Relaxed structures from a DFT study of Hf on In's site near the interface of amorphous HfO2 on amorphous In2O3

They can include metastable forms and reference structures, such as a clean host or a free molecule. Learned potentials proposed many of the starting structures, and made any amorphous part.

A periodic cell (Hf41In51O158, charge +1), relaxed in r2SCAN:
250
Lattice="11 0 0 0 11 0 0 0 26.2338" pbc="T T T"
O 10.889 9.486 0.025
O 9.528 7.133 0.235
Hf 7.724 8.173 0.194
O 5.861 9.474 0.245
Hf 5.563 5.467 0.307
O 0.024 4.583 0.429
In 9.86 0.244 0.598
O 1.094 0.813 0.581
In 1.825 5.722 0.562
O 3.906 6.469 0.561
O 7.75 0.874 0.74
O 2.747 3.684 1.001
O 2.823 9.644 1.134
In 5.747 0.336 1.383
In 0.798 2.913 1.435
In 4.378 8.296 1.475
O 3.798 1.26 1.601
O 6.533 7.26 1.721
O 8.672 9.3 1.689
O 9.94 1.975 1.877
In 10.701 8.308 1.913
In 7.96 2.828 2.031
O 5.594 4.588 2.08
O 1.473 7.215 2.111
In 2.15 0.12 2.462
O 6.118 2.003 2.649
In 4.202 3.045 2.712
O 1.051 4.718 2.946
O 8.319 4.699 2.965
O 0.211 10.161 3.094
O 5.604 10.099 3.194
O 1.402 1.917 3.301
In 7.42 9.016 3.304
In 6.571 5.842 3.424
O 4.235 7.461 3.433
In 10.184 5.282 3.656
In 2.364 6.387 3.804
O 10.011 7.412 3.769
In 10.32 1.353 3.885
O 8.278 1.92 4.08
O 3.528 4.435 4.218
In 6.368 0.864 4.525
O 2.681 10.49 4.517
O 7.124 7.456 4.582
O 4.369 1.892 4.663
In 1.59 3.549 4.704
O 10.443 3.346 4.756
In 4.23 8.976 4.901
O 7.883 10.313 4.879
In 0.805 9.525 5.05
O 6.466 4.812 5.341
O 2.248 7.979 5.335
In 8.353 3.457 5.551
O 1.276 5.522 5.618
O 10.714 0.42 5.699
O 9.246 5.419 5.727
In 8.974 7.458 5.664
In 4.831 3.562 5.845
In 3.2 0.782 6.145
O 6.734 2.225 6.243
O 5.083 10.585 6.202
O 1.878 2.472 6.465
O 10.364 8.85 6.497
In 8.986 10.504 6.592
O 4.653 7.782 6.676
In 6.105 6.189 6.955
In 2.656 6.634 7.025
In 10.771 4.898 7.104
O 4.254 5.075 7.232
O 7.569 7.731 7.227
O 9.653 3.032 7.415
In 0.323 1.531 7.534
O 4.261 2.187 7.556
O 1.8 10.8 7.608
In 6.005 1.061 7.79
In 5.741 9.07 7.994
O 7.424 10.44 8.013
O 1.637 4.951 8.173
O 10.198 6.543 8.315
O 9.99 0.129 8.414
O 7.366 4.996 8.445
In 3.043 3.531 8.59
O 1.765 7.652 8.614
In 0.341 9.16 8.568
O 4.657 10.706 9.018
In 8.351 7.091 9.08
O 5.935 7.287 9.228
In 8.633 3.346 9.309
O 1.529 2.11 9.363
O 7.105 1.623 9.512
In 2.624 0.243 9.566
O 9.481 8.944 9.69
O 10.413 4.307 9.841
In 0.779 6.009 9.751
Hf 8.539 10.866 9.944
In 6.026 5.008 10.034
O 4.178 4.193 10.186
O 1.279 9.932 10.439
O 6.767 9.838 10.587
O 9.44 1.675 10.71
In 5.574 0.593 10.816
In 0.335 2.906 11.047
O 7.678 4.13 11.137
O 7.995 7.128 11.156
In 5.713 7.979 11.244
O 3.628 1.046 11.263
O 3.581 7.404 11.293
O 0.431 7.146 11.445
O 1.66 4.738 11.476
In 9.654 8.249 11.816
O 5.76 5.921 11.892
In 1.977 8.577 11.871
In 3.657 5.386 11.986
O 8.976 10.289 11.986
O 6.724 1.055 12.429
In 8.211 2.541 12.369
O 0.995 1.669 12.706
O 10.157 3.732 12.794
In 7.746 5.69 12.781
In 3.099 2.153 12.947
In 0.225 5.525 12.973
O 4.375 3.708 13.146
In 10.511 0.065 13.193
O 5.795 8.801 13.173
O 0.148 9.092 13.261
O 9.486 6.798 13.428
In 7.249 10.259 13.374
O 3.077 9.121 13.546
O 9.251 1.591 13.959
O 7.19 3.548 14.053
O 1.488 4.073 14.236
O 3.991 6.123 14.187
O 3.658 1.036 14.581
Hf 0.1 2.703 14.583
O 6.776 6.034 14.601
O 0.804 6.565 14.706
Hf 4.48 8.16 14.735
O 8.721 9.339 14.72
Hf 5.363 4.396 14.801
In 2.22 10.488 14.839
O 0.474 0.597 15.064
Hf 10.44 8.094 15.129
O 6.899 0.444 15.166
Hf 2.402 5.576 15.53
Hf 7.932 2.305 15.575
O 9.657 3.714 15.603
O 1.177 8.903 15.733
O 6.141 8.468 15.819
O 3.557 3.92 15.916
O 3.856 9.819 16.071
Hf 4.914 0.684 16.195
O 5.893 2.704 16.195
O 9.26 6.62 16.283
O 3.314 7.263 16.324
Hf 7.149 6.904 16.433
Hf 8.094 10.185 16.529
O 9.129 0.951 16.57
O 0.875 2.486 16.568
O 5.668 5.444 16.701
O 10.071 9.534 16.933
Hf 9.395 4.808 17.275
Hf 0.072 0.802 17.391
O 8.019 3.314 17.432
O 1.7 5.12 17.363
Hf 2.25 8.583 17.408
O 6.232 10.774 17.474
O 3.662 1.244 17.614
Hf 2.547 3.182 17.636
O 7.847 8.446 17.739
O 1.55 10.488 17.851
Hf 6.224 4.069 17.985
O 0.639 7.554 18.141
O 7.647 5.683 18.225
O 4.382 3.515 18.533
O 10.588 4.498 18.786
Hf 9.902 8.674 18.805
O 8.453 10.456 18.809
O 1.489 1.73 18.932
O 10.081 1.59 19.034
Hf 6.553 9.722 19.124
O 3.167 9.094 19.206
Hf 2.92 0.209 19.372
Hf 1.19 5.876 19.38
O 5.837 7.878 19.361
O 2.116 3.946 19.627
O 3.133 6.323 19.561
O 9.057 7.232 19.895
O 4.958 10.77 19.902
Hf 0.232 2.97 20.128
O 6.129 4.513 20.066
Hf 7.145 6.442 20.212
O 10.491 9.932 20.239
Hf 8.932 0.642 20.429
Hf 4.082 3.71 20.511
Hf 4.029 7.708 20.509
O 7.197 1.828 20.587
O 0.514 7.448 20.669
O 3.662 1.747 20.768
O 7.179 10.263 21.056
O 0.28 4.945 21.187
O 1.925 10.789 21.197
O 9.575 2.524 21.331
O 8.425 5.166 21.282
Hf 5.618 0.811 21.536
O 5.486 6.691 21.515
Hf 0.85 9.133 21.732
Hf 7.449 3.516 21.823
Hf 9.893 6.562 21.841
O 1.086 2.505 21.99
O 3.19 4.75 21.98
O 7.806 7.621 21.988
O 2.79 8.089 22.044
O 5.367 2.887 22.136
O 9.323 0.15 22.367
O 10.018 8.555 22.64
O 4.255 10.95 22.726
Hf 2.46 1.084 22.827
Hf 8.05 9.583 22.879
Hf 1.308 4.469 23.028
O 6.468 4.796 23.203
O 0.632 6.477 23.235
Hf 10.228 1.819 23.278
Hf 6.515 6.81 23.387
O 6.782 0.334 23.508
O 8.196 2.769 23.492
Hf 4.442 4.409 23.603
O 6.182 8.839 23.652
O 0.802 0.624 23.806
O 2.998 2.833 23.82
O 1.172 9.059 23.817
O 9.18 6.309 23.887
O 10.738 3.69 24.01
O 4.584 6.44 23.984
Hf 2.646 7.328 24
O 2.504 5.247 24.511
Hf 5.041 10.317 24.526
Hf 10.49 7.889 24.677
O 8.607 9.047 24.803
O 3.136 0.424 24.872
O 3.553 8.916 24.903
O 9.367 1.14 25.012
Hf 7.444 1.789 25.099
In 9.419 4.81 25.373
O 4.985 3.88 25.496
O 6.887 6.571 25.454
O 5.497 1.135 25.586
O 1.315 7.415 25.612
Hf 1.816 10.056 25.589
In 3.548 2.234 25.88
O 7.858 3.604 26.179

A periodic cell (Hf41In51O158, net moment 1 μB), relaxed in r2SCAN:
250
Lattice="11 0 0 0 11 0 0 0 26.2338" pbc="T T T"
O 10.88 9.493 0.004
O 9.522 7.144 0.249
Hf 7.714 8.147 0.208
O 5.845 9.476 0.239
Hf 5.561 5.501 0.323
O -0.001 4.583 0.404
O 3.881 6.48 0.518
In 9.843 0.243 0.627
O 1.069 0.834 0.566
In 1.804 5.715 0.592
O 7.737 0.871 0.736
O 2.722 3.692 0.989
O 2.797 9.677 1.111
In 5.732 0.35 1.383
In 0.767 2.922 1.421
In 4.332 8.306 1.441
O 3.782 1.278 1.586
O 6.492 7.201 1.639
O 8.666 9.331 1.662
O 9.907 1.998 1.88
In 10.716 8.332 1.901
In 7.931 2.876 2.043
O 5.566 4.616 2.093
O 1.504 7.258 2.092
In 2.129 0.152 2.453
O 6.099 2.027 2.628
In 4.183 3.07 2.701
O 1.011 4.759 2.902
O 8.243 4.731 3.04
O 0.192 10.196 3.063
O 5.607 10.147 3.2
O 1.373 1.954 3.291
In 7.472 9.163 3.324
O 4.263 7.471 3.405
In 6.468 5.937 3.455
In 10.147 5.341 3.628
In 2.356 6.429 3.798
O 10.025 7.467 3.753
In 10.288 1.418 3.905
O 8.247 1.98 4.08
O 3.494 4.496 4.188
O 7.138 7.57 4.512
O 2.682 10.536 4.495
In 6.335 0.941 4.553
O 4.346 1.971 4.645
In 1.561 3.6 4.676
O 10.415 3.416 4.753
In 4.237 9.02 4.863
O 7.874 10.414 4.93
In 0.788 9.565 5.026
O 2.24 8.029 5.294
O 6.405 4.982 5.408
In 8.29 3.572 5.498
O 1.256 5.578 5.582
O 10.712 0.463 5.696
O 9.217 5.494 5.697
In 8.939 7.526 5.65
In 4.79 3.683 5.821
In 3.19 0.842 6.128
O 6.691 2.362 6.222
O 5.105 10.664 6.187
O 1.833 2.531 6.446
O 10.367 8.886 6.493
In 8.993 10.552 6.632
O 4.617 7.876 6.653
In 10.74 4.949 7.039
In 2.622 6.703 7.003
In 6.018 6.298 7.129
O 7.57 7.879 7.206
O 4.173 5.155 7.257
O 9.633 3.086 7.42
In 0.316 1.577 7.535
O 4.203 2.29 7.475
O 1.85 10.858 7.612
In 5.991 1.311 7.855
In 5.737 9.288 7.884
O 1.554 4.994 8.149
O 7.455 10.749 8.116
O 10.084 0.096 8.424
O 10.085 6.485 8.357
In 2.961 3.579 8.533
In 0.394 9.245 8.544
O 7.277 5.113 8.591
O 1.709 7.665 8.604
O 4.701 10.893 9.023
In 8.246 7.128 9.095
O 5.946 7.606 9.136
In 8.681 3.447 9.315
O 1.5 2.128 9.374
In 2.652 0.304 9.595
O 6.637 2.318 9.597
In 0.71 6.032 9.738
O 9.53 8.938 9.721
O 10.433 4.31 9.965
Hf 8.634 10.767 9.988
O 4.029 4.119 10.207
In 6.019 4.433 10.157
O 1.314 9.959 10.441
O 9.297 1.679 10.616
O 6.818 10.024 10.658
In 5.585 0.761 10.846
In 0.374 2.875 11.09
O 7.931 7.277 11.194
In 5.683 7.951 11.166
O 7.825 4.202 11.279
O 3.572 7.402 11.271
O 3.61 1.036 11.353
O 1.652 4.729 11.528
O 0.449 7.141 11.461
O 5.742 5.85 11.728
In 9.685 8.235 11.848
In 1.996 8.588 11.853
In 3.652 5.386 11.959
O 9.039 10.286 12.025
In 8.269 2.548 12.427
O 6.732 1.12 12.495
O 0.975 1.592 12.747
In 7.678 5.796 12.738
O 10.219 3.656 12.853
In 3.071 2.186 13.009
In 0.222 5.493 12.972
O 4.436 3.686 13.127
O 5.821 8.727 13.127
O 0.19 9.038 13.297
In 7.228 10.247 13.302
In 10.5 10.986 13.331
O 9.489 6.759 13.423
O 3.111 9.076 13.552
O 9.266 1.551 14.01
O 7.202 3.49 14.148
O 1.56 3.982 14.239
O 3.984 6.091 14.157
O 3.663 1.019 14.612
Hf 0.127 2.662 14.604
O 6.714 6.027 14.568
Hf 4.52 8.105 14.704
O 8.756 9.331 14.67
Hf 5.392 4.333 14.804
O 0.784 6.47 14.752
In 2.255 10.445 14.835
O 0.51 0.558 15.139
Hf 10.454 8.044 15.145
O 6.904 0.378 15.166
Hf 2.432 5.528 15.524
Hf 7.943 2.231 15.617
O 9.679 3.653 15.638
O 1.208 8.855 15.728
O 6.193 8.45 15.787
O 3.59 3.875 15.925
O 3.877 9.767 16.081
Hf 4.931 0.639 16.207
O 5.905 2.63 16.251
O 9.229 6.554 16.263
O 3.355 7.213 16.317
Hf 7.151 6.856 16.434
Hf 8.092 10.098 16.503
O 9.149 0.856 16.592
O 0.896 2.47 16.601
O 5.699 5.381 16.702
O 10.049 9.376 16.897
Hf 9.398 4.761 17.284
Hf 0.102 0.787 17.406
O 1.747 5.084 17.37
Hf 2.285 8.541 17.392
O 8.043 3.252 17.47
O 6.255 10.734 17.485
O 3.668 1.191 17.63
Hf 2.574 3.147 17.649
O 7.824 8.387 17.746
O 1.532 10.434 17.872
Hf 6.245 4.011 18
O 0.669 7.505 18.124
O 7.654 5.635 18.237
O 4.404 3.466 18.55
O 10.613 4.471 18.78
Hf 9.934 8.631 18.817
O 8.493 10.387 18.809
O 1.502 1.692 18.949
O 10.087 1.573 19.037
Hf 6.578 9.68 19.127
O 3.179 9.061 19.202
Hf 2.932 0.168 19.379
Hf 1.213 5.844 19.37
O 5.839 7.846 19.365
O 2.136 3.912 19.633
O 3.149 6.297 19.561
O 9.061 7.204 19.892
O 4.972 10.725 19.913
Hf 0.244 2.944 20.133
O 6.143 4.476 20.078
Hf 7.15 6.409 20.213
O 10.515 9.911 20.243
Hf 8.949 0.606 20.425
Hf 4.101 3.672 20.525
Hf 4.035 7.684 20.515
O 7.213 1.799 20.585
O 0.51 7.431 20.643
O 3.674 1.71 20.777
O 7.201 10.241 21.05
O 0.294 4.92 21.179
O 1.937 10.757 21.207
O 9.588 2.494 21.337
O 8.44 5.136 21.279
Hf 5.637 0.776 21.542
O 5.489 6.66 21.506
Hf 0.86 9.103 21.733
Hf 7.46 3.49 21.825
Hf 9.906 6.536 21.837
O 1.099 2.476 21.987
O 3.206 4.726 21.973
O 7.81 7.595 21.984
O 2.79 8.065 22.046
O 5.383 2.852 22.142
O 9.336 0.125 22.367
O 10.021 8.53 22.633
O 4.261 10.928 22.725
Hf 2.479 1.067 22.823
Hf 8.055 9.561 22.879
Hf 1.325 4.45 23.02
O 6.471 4.784 23.186
O 0.65 6.461 23.209
Hf 10.237 1.79 23.285
Hf 6.508 6.801 23.381
O 6.79 0.319 23.5
O 8.213 2.765 23.502
Hf 4.449 4.404 23.612
O 6.168 8.832 23.625
O 0.819 0.601 23.815
O 3.003 2.825 23.81
O 1.165 9.039 23.819
O 9.205 6.285 23.882
O 10.755 3.664 23.998
O 4.58 6.438 23.971
Hf 2.637 7.312 24.014
O 2.513 5.231 24.497
Hf 5.039 10.303 24.533
Hf 10.481 7.875 24.682
O 8.587 9.013 24.792
O 3.146 0.433 24.863
O 3.536 8.918 24.904
O 9.369 1.117 25.013
Hf 7.445 1.775 25.106
In 9.409 4.77 25.337
O 6.901 6.551 25.419
O 4.989 3.89 25.503
O 5.496 1.133 25.572
O 1.287 7.372 25.605
Hf 1.794 10.09 25.564
In 3.55 2.248 25.876
O 7.856 3.593 26.178

A periodic cell (Hf41In51O158, charge +1), relaxed in r2SCAN:
250
Lattice="11 0 0 0 11 0 0 0 26.2338" pbc="T T T"
O 10.879 9.495 0.013
Hf 7.716 8.146 0.205
Hf 5.586 5.474 0.328
O 9.522 7.149 0.258
O 5.837 9.469 0.26
O 10.991 4.582 0.416
O 3.9 6.449 0.527
In 9.834 0.24 0.621
O 1.066 0.832 0.574
In 1.811 5.703 0.557
O 7.729 0.881 0.743
O 2.721 3.684 0.996
O 2.79 9.669 1.118
In 5.726 0.343 1.388
In 0.766 2.916 1.421
In 4.319 8.289 1.413
O 3.779 1.271 1.593
O 6.521 7.189 1.655
O 8.666 9.34 1.664
O 9.909 1.989 1.885
In 10.717 8.321 1.893
In 7.928 2.851 2.043
O 5.576 4.6 2.107
O 1.5 7.236 2.08
In 2.126 0.145 2.451
O 6.095 2.014 2.645
In 4.181 3.062 2.702
O 1.009 4.744 2.913
O 8.235 4.678 3.116
O 0.202 10.177 3.078
O 5.615 10.148 3.223
O 1.375 1.944 3.298
In 7.471 9.139 3.314
O 4.261 7.472 3.391
In 6.465 5.931 3.46
In 10.152 5.332 3.631
O 10.006 7.451 3.741
In 2.358 6.417 3.782
In 10.297 1.404 3.904
O 8.254 1.934 4.08
O 3.492 4.494 4.188
O 7.129 7.561 4.522
O 2.69 10.527 4.5
In 6.338 0.919 4.553
O 4.338 1.971 4.648
In 1.56 3.592 4.679
O 10.413 3.402 4.76
In 4.245 9.015 4.85
O 7.878 10.373 4.938
In 0.803 9.557 5.033
O 2.246 8.014 5.283
In 8.282 3.575 5.447
O 6.395 4.989 5.416
O 1.249 5.571 5.579
In 8.936 7.517 5.644
O 10.721 0.45 5.696
O 9.219 5.487 5.704
In 4.79 3.681 5.817
In 3.193 0.841 6.123
O 6.691 2.367 6.2
O 5.117 10.671 6.179
O 1.831 2.526 6.45
O 10.372 8.87 6.482
O 4.626 7.885 6.642
In 9.005 10.543 6.624
In 10.734 4.929 7.043
In 2.616 6.688 6.989
In 6.014 6.301 7.132
O 4.17 5.158 7.249
O 7.58 7.871 7.209
O 9.632 3.066 7.416
In 0.316 1.565 7.536
O 4.206 2.293 7.467
O 1.857 10.846 7.591
In 5.996 1.31 7.829
In 5.753 9.288 7.876
O 1.555 4.978 8.139
O 7.462 10.752 8.092
O 10.093 0.076 8.416
O 10.088 6.464 8.364
In 2.955 3.564 8.533
In 0.39 9.22 8.543
O 7.271 5.108 8.584
O 1.703 7.643 8.584
O 4.705 10.891 8.989
In 8.251 7.112 9.096
O 5.937 7.598 9.119
In 8.683 3.437 9.31
O 1.504 2.106 9.369
In 2.657 0.282 9.575
O 6.633 2.317 9.57
In 0.719 6.004 9.742
O 9.53 8.923 9.709
O 10.45 4.273 9.944
Hf 8.637 10.757 9.986
O 4.027 4.107 10.199
In 6.015 4.425 10.152
O 1.335 9.926 10.406
O 9.283 1.674 10.595
O 6.811 10.017 10.614
In 5.591 0.756 10.815
In 0.372 2.847 11.101
O 7.924 7.267 11.185
In 5.669 7.933 11.151
O 3.62 1.016 11.321
O 7.824 4.199 11.262
O 3.558 7.389 11.257
O 0.439 7.129 11.449
O 1.647 4.725 11.515
O 5.735 5.838 11.718
In 9.68 8.227 11.842
In 1.985 8.578 11.855
In 3.643 5.378 11.96
O 9.023 10.277 12.013
In 8.268 2.548 12.418
O 6.728 1.121 12.466
In 7.67 5.788 12.739
O 0.995 1.607 12.767
O 10.208 3.656 12.839
In 3.077 2.159 12.981
In 0.22 5.488 12.975
O 4.419 3.677 13.119
O 5.814 8.723 13.097
O 0.199 9.013 13.284
In 7.192 10.252 13.29
O 9.479 6.756 13.42
O 3.116 9.067 13.541
In 10.357 10.884 13.508
O 9.254 1.57 14.011
O 7.194 3.488 14.135
O 3.978 6.092 14.149
O 1.532 4.024 14.244
O 3.669 1.01 14.594
Hf 0.135 2.661 14.585
O 6.696 6.026 14.562
O 8.813 9.421 14.626
Hf 4.524 8.109 14.702
Hf 5.382 4.328 14.799
O 0.782 6.479 14.755
In 2.255 10.446 14.812
O 6.897 0.378 15.154
O 0.513 0.561 15.155
Hf 10.461 8.02 15.156
Hf 2.432 5.532 15.525
Hf 7.94 2.236 15.617
O 9.673 3.647 15.632
O 6.239 8.472 15.738
O 1.203 8.869 15.72
O 3.582 3.874 15.917
O 3.881 9.767 16.067
Hf 4.926 0.643 16.204
O 5.9 2.632 16.245
O 9.208 6.547 16.251
O 3.361 7.224 16.31
Hf 7.141 6.853 16.437
Hf 8.077 10.093 16.504
O 9.147 0.845 16.584
O 0.897 2.483 16.591
O 5.691 5.378 16.699
O 10.017 9.323 16.883
Hf 9.392 4.754 17.279
Hf 0.103 0.812 17.411
O 1.753 5.092 17.373
Hf 2.282 8.551 17.385
O 8.037 3.248 17.471
O 6.252 10.739 17.482
O 3.655 1.189 17.622
Hf 2.57 3.154 17.649
O 7.792 8.384 17.747
O 1.508 10.435 17.879
Hf 6.239 4.011 18.001
O 0.671 7.506 18.113
O 7.649 5.634 18.236
O 4.399 3.463 18.549
O 10.61 4.476 18.775
Hf 9.937 8.63 18.824
O 8.493 10.384 18.802
O 1.494 1.702 18.945
O 10.076 1.585 19.037
Hf 6.573 9.684 19.128
O 3.173 9.067 19.194
Hf 2.924 0.174 19.379
Hf 1.21 5.849 19.366
O 5.829 7.852 19.369
O 2.13 3.916 19.635
O 3.147 6.297 19.566
O 9.05 7.212 19.892
O 4.965 10.731 19.911
Hf 0.235 2.953 20.136
O 6.134 4.48 20.078
Hf 7.141 6.413 20.212
O 10.507 9.921 20.246
Hf 8.944 0.608 20.424
Hf 4.093 3.681 20.524
Hf 4.028 7.691 20.512
O 7.207 1.804 20.588
O 0.496 7.442 20.631
O 3.669 1.716 20.776
O 7.197 10.245 21.05
O 0.285 4.926 21.179
O 1.931 10.764 21.207
O 9.581 2.498 21.342
O 8.431 5.142 21.281
Hf 5.628 0.785 21.536
O 5.48 6.664 21.505
Hf 0.852 9.11 21.731
Hf 7.454 3.495 21.828
Hf 9.899 6.54 21.835
O 1.092 2.481 21.989
O 3.197 4.729 21.981
O 7.803 7.597 21.989
O 2.781 8.075 22.041
O 5.375 2.859 22.144
O 9.328 0.13 22.37
O 10.015 8.532 22.634
O 4.258 10.933 22.728
Hf 2.471 1.071 22.824
Hf 8.052 9.563 22.881
Hf 1.319 4.454 23.02
O 6.464 4.788 23.194
O 0.654 6.469 23.202
Hf 10.232 1.794 23.285
Hf 6.49 6.807 23.376
O 6.787 0.327 23.51
O 8.209 2.781 23.513
Hf 4.444 4.403 23.614
O 6.167 8.838 23.636
O 0.813 0.605 23.82
O 2.999 2.826 23.815
O 1.16 9.045 23.819
O 9.214 6.285 23.89
O 10.755 3.664 24.005
O 4.564 6.44 23.962
Hf 2.63 7.316 24.003
O 2.499 5.233 24.51
Hf 5.033 10.308 24.531
Hf 10.478 7.876 24.679
O 8.591 9.02 24.797
O 3.14 0.43 24.867
O 3.533 8.914 24.912
O 9.36 1.125 25.018
Hf 7.435 1.777 25.101
In 9.406 4.76 25.334
O 6.891 6.56 25.418
O 4.987 3.881 25.506
O 5.489 1.128 25.582
O 1.286 7.381 25.605
Hf 1.79 10.086 25.563
In 3.545 2.243 25.876
O 7.838 3.61 26.196

A periodic cell (Hf41In51O158, charge +1), relaxed in HSE06:
250
Lattice="11 0 0 0 11 0 0 0 26.2338" pbc="T T T"
O 10.87 9.503 0.034
Hf 7.715 8.123 0.243
O 9.516 7.166 0.294
O 5.786 9.458 0.302
O 10.995 4.548 0.416
Hf 5.57 5.511 0.358
O 3.871 6.458 0.532
In 9.829 0.242 0.63
O 1.049 0.856 0.578
In 1.789 5.684 0.578
O 7.736 0.857 0.743
O 2.717 3.678 1.002
O 2.732 9.709 1.108
In 5.731 0.35 1.403
In 0.767 2.905 1.428
In 4.219 8.314 1.375
O 3.787 1.286 1.611
O 6.536 7.118 1.64
O 8.647 9.329 1.7
O 9.913 1.964 1.911
In 10.722 8.327 1.911
In 7.952 2.842 2.044
O 5.574 4.616 2.131
O 1.494 7.225 2.077
In 2.115 0.165 2.457
O 6.119 2.027 2.634
In 4.2 3.08 2.704
O 1.012 4.747 2.916
O 8.289 4.676 3.074
O 0.225 10.16 3.093
O 1.366 1.954 3.304
O 5.648 10.215 3.26
In 6.575 5.908 3.442
O 4.201 7.588 3.355
In 7.472 9.198 3.355
In 10.175 5.331 3.642
In 2.363 6.45 3.784
O 10.052 7.434 3.756
In 10.304 1.44 3.935
O 8.268 1.977 4.101
O 3.489 4.522 4.181
O 7.19 7.563 4.482
O 2.689 10.561 4.516
In 6.351 0.964 4.556
O 4.359 2.025 4.647
In 1.578 3.613 4.674
O 10.436 3.42 4.785
In 4.233 9.061 4.85
In 0.815 9.578 5.042
O 7.889 10.42 4.963
O 2.249 8.032 5.297
O 6.415 5.017 5.411
In 8.31 3.58 5.489
O 1.267 5.582 5.584
In 8.967 7.515 5.637
O 10.724 0.463 5.702
O 9.235 5.487 5.704
In 4.8 3.734 5.805
In 3.211 0.885 6.116
O 6.702 2.402 6.199
O 5.121 10.726 6.172
O 1.831 2.532 6.433
O 10.38 8.885 6.475
O 4.664 7.941 6.621
In 9.026 10.549 6.636
In 10.755 4.936 7.039
In 2.612 6.706 6.986
In 6.024 6.34 7.12
O 4.18 5.217 7.225
O 7.608 7.861 7.194
O 4.221 2.352 7.448
O 9.656 3.087 7.44
In 0.341 1.573 7.542
O 1.881 10.881 7.591
In 6.003 1.339 7.806
In 5.77 9.328 7.861
O 1.563 4.987 8.15
O 7.479 10.778 8.083
O 10.12 0.083 8.417
O 10.081 6.43 8.374
In 2.971 3.59 8.533
O 7.272 5.131 8.595
O 1.679 7.647 8.562
In 0.414 9.251 8.553
O 4.729 10.925 8.951
In 8.261 7.122 9.083
O 5.954 7.648 9.101
In 8.71 3.447 9.335
O 1.54 2.126 9.369
O 6.629 2.344 9.545
In 2.689 0.303 9.559
In 0.708 6.017 9.74
O 9.562 8.929 9.712
O 10.471 4.269 9.973
Hf 8.653 10.754 9.995
In 6.029 4.432 10.141
O 4.043 4.136 10.186
O 1.397 9.931 10.384
O 9.25 1.675 10.587
O 6.824 10.034 10.584
In 5.642 0.77 10.767
In 0.452 2.901 11.123
In 5.664 7.931 11.127
O 7.939 7.274 11.166
O 3.687 1 11.282
O 7.819 4.192 11.276
O 3.565 7.398 11.265
O 0.442 7.15 11.443
O 1.657 4.78 11.523
O 5.745 5.852 11.692
In 9.684 8.23 11.842
In 1.985 8.582 11.839
In 3.657 5.391 11.954
O 8.997 10.263 12.037
In 8.283 2.539 12.417
O 6.731 1.12 12.45
In 7.672 5.805 12.71
O 1.127 1.731 12.762
O 10.222 3.661 12.837
In 3.189 2.108 12.946
In 0.227 5.504 12.99
O 4.419 3.695 13.112
O 5.786 8.734 13.061
O 0.166 9.006 13.301
In 7.141 10.255 13.279
O 9.481 6.744 13.403
O 3.087 9.089 13.521
In 10.219 10.79 13.668
O 9.27 1.575 14.005
O 7.184 3.419 14.147
O 3.981 6.1 14.146
O 1.485 4.106 14.283
Hf 0.164 2.666 14.547
O 6.727 5.961 14.544
O 3.705 0.986 14.587
O 8.781 9.396 14.641
Hf 4.487 8.111 14.682
Hf 5.4 4.304 14.799
O 0.796 6.513 14.765
In 2.249 10.459 14.791
O 0.524 0.572 15.12
O 6.904 0.352 15.159
Hf 10.463 7.987 15.173
Hf 2.441 5.53 15.526
Hf 7.953 2.213 15.625
O 9.677 3.602 15.651
O 6.208 8.424 15.685
O 1.178 8.914 15.729
O 3.589 3.871 15.912
O 3.856 9.771 16.065
Hf 4.929 0.632 16.218
O 9.189 6.507 16.245
O 5.905 2.61 16.261
O 3.345 7.245 16.293
Hf 7.128 6.832 16.423
Hf 8.069 10.062 16.528
O 9.17 0.799 16.577
O 0.933 2.477 16.569
O 5.697 5.354 16.685
O 9.972 9.221 16.9
Hf 9.382 4.728 17.276
Hf 0.118 0.845 17.417
O 1.778 5.089 17.381
Hf 2.282 8.579 17.369
O 8.031 3.227 17.478
O 6.256 10.729 17.49
O 3.647 1.171 17.628
Hf 2.582 3.156 17.648
O 7.703 8.368 17.732
O 1.465 10.435 17.919
Hf 6.239 3.998 18.003
O 0.693 7.499 18.104
O 7.636 5.616 18.237
O 4.406 3.443 18.561
O 10.62 4.47 18.76
O 8.504 10.343 18.813
O 1.499 1.715 18.942
Hf 9.983 8.613 18.872
O 10.081 1.58 19.039
Hf 6.573 9.668 19.137
O 3.177 9.077 19.183
Hf 2.921 0.174 19.394
Hf 1.217 5.845 19.351
O 5.815 7.855 19.408
O 2.138 3.918 19.637
O 3.137 6.312 19.582
O 9.01 7.234 19.903
O 4.968 10.724 19.928
Hf 0.239 2.956 20.138
O 6.129 4.472 20.083
Hf 7.125 6.405 20.227
O 10.509 9.936 20.279
Hf 8.954 0.589 20.434
Hf 4.097 3.669 20.534
Hf 4.012 7.705 20.522
O 7.217 1.796 20.616
O 0.442 7.468 20.595
O 3.667 1.704 20.793
O 7.205 10.239 21.058
O 0.281 4.927 21.165
O 1.931 10.755 21.223
O 9.603 2.467 21.346
O 8.427 5.137 21.284
Hf 5.641 0.772 21.549
O 5.458 6.664 21.51
Hf 7.439 3.496 21.845
Hf 9.889 6.54 21.845
Hf 0.842 9.107 21.755
O 1.104 2.483 21.99
O 3.2 4.713 21.983
O 7.793 7.572 22.027
O 2.752 8.087 22.045
O 5.377 2.851 22.146
O 9.323 0.117 22.385
O 10.001 8.517 22.651
O 4.262 10.942 22.746
Hf 2.49 1.085 22.821
Hf 8.042 9.554 22.901
Hf 1.322 4.457 23.002
O 0.682 6.479 23.15
O 6.444 4.798 23.19
Hf 10.239 1.779 23.286
Hf 6.436 6.821 23.386
O 6.784 0.319 23.524
O 8.214 2.772 23.516
Hf 4.427 4.407 23.633
O 6.143 8.851 23.635
O 0.833 0.597 23.821
O 3.013 2.825 23.827
O 1.128 9.035 23.847
O 9.277 6.252 23.925
O 10.769 3.647 23.993
O 4.526 6.45 23.964
Hf 2.591 7.315 24.016
O 2.489 5.226 24.496
Hf 5.016 10.309 24.552
Hf 10.457 7.868 24.705
O 8.566 8.993 24.812
O 3.15 0.458 24.88
O 3.49 8.935 24.925
O 9.372 1.113 25.021
Hf 7.448 1.759 25.108
In 9.431 4.704 25.322
O 6.867 6.569 25.41
O 4.992 3.902 25.523
Hf 1.757 10.145 25.544
O 5.5 1.123 25.601
O 1.243 7.318 25.602
In 3.571 2.259 25.891
O 7.883 3.57 26.198
